Calculated properties

When a single Ag adatom on graphene under 1.5% of biaxial tension is calculated with r2SCAN+rVV10, the nearest-neighbour distance to C at the saddle point for the most facile hop is 2.75 Å, the h_TS of the easiest hop (zero at the clean surface's outermost atom) is 2.74 Å, the Bader partial charge at the lowest-barrier hop's transition state is 0.02 e and the magnitude of the adatom's Hirshfeld magnetic moment (spin only) at the easiest hop's transition state is 0.85 μ_B.
When Si diffusion in bulk fcc Rh is calculated with RPBE (remark: the same calculation in r2SCAN missed its lab check), the excess energy of Si on a substitutional site over the most favorable Si configuration there is 0.00 eV and the relative energy of the substitutional Si–vacancy pair on Rh sites, referenced to the most stable Si state there is 1.59 eV.
When a substitutional silicon impurity at the hafnium site adjacent to a substitutional strontium impurity at the hafnium site in HfO₂ in Pca2₁ (lowest formation energy configuration for each q) is calculated with HSE06 (remark: not checked against measurements), the relaxation volume at charge -2, Fermi level at the top of the valence band is 10.8 Å^3, the relaxation volume (charge state -2, electron reservoir at the CBM) is 8.0 Å^3, the formation energy shift per percent of tensile biaxial (001) strain, q = -2, at E_F = E_V is -199 meV/% and the dE_f/dε (uniaxial stress ∥ [100], tensile ε > 0, q = -2, E_F = E_VBM) is -27 meV/%.
When the reaction O-H* + ZrCl4 → O-ZrCl3* + HCl (first ligand exchange) on amorphous InGaZnO₄ with a surface OH density of 6.9 nm⁻² (A_cell = 1.16 nm²) is calculated with rev-vdW-DF2//r2SCAN+rVV10 (remark: not checked against measurements; one patch of a glass that a learned potential made; other bonds change too), the ΔE from infinitely separated reactants to infinitely separated products is -1.11 eV, the pre-desorption reaction energy E_rxn (vs. separated reactants) is -1.42 eV and the gaseous product desorption energy is 0.31 eV.
When the reaction Co(acac)* + H* → Co* + Hacac* on Co/Si-terminated CoSi2(110) (Hacac: acetylacetone (enol), acac: acetylacetonate) is calculated with rev-vdW-DF2 (remark: this method puts whole depositions too far uphill), the Δ_rE for separately adsorbed species is -0.31 eV.
We ran ωB97M-V/SMD//B3LYP-D4 with 12 explicit outer waters and a learned potential's vibrations on the aqueous conversion of [Cd(C2H3O2)2(H2O)3] (pentagonal bipyramidal, singlet, ligand bound by 4 carboxyl O) to [Cd(C2H3O2)2(H2O)4] (octahedral, singlet, ligand bound by 2 carboxyl O) (balanced by liquid water; ligand, in any protonation state: acetate) (remark: not checked against measurements; unsure by about 10 kJ/mol) and found that its standard Gibbs free energy change at 25 °C is 1.0 kJ mol⁻¹.
When a free-standing [110] nanowire (d = 0.46 nm) of Nb₃Al in Pm3̄n (7-atom Al₂Nb₅ repeat unit) is calculated with RPBE on rescaled r2SCAN geometries, the highest atom-resolved magnetic moment is 1.43 μ_B, the minimum local magnetic moment (negative if antiparallel to the largest) is -0.10 μ_B and the sum of local magnetic moments per 7-atom cell is 1.84 μ_B.
We ran rev-vdW-DF2 on an ordered monolayer of the carboxylic acid C19H38O2 (R-COOH → RCOO* + H*, R = octadecyl, H* on a surface anion) on bare rutile TiO2(110) (5.23 molecules per nm², 2 per cell) (remark: this kind of calculation missed its lab check; sensitive to the slab's thickness; not every molecule is bonded to the surface; protons moved, so the layer isn't quite the equation's product) and found that its film thickness from the topmost atom of the uncoated substrate to the topmost atom of the monolayer, ignoring hydrogen is 22.9 Å.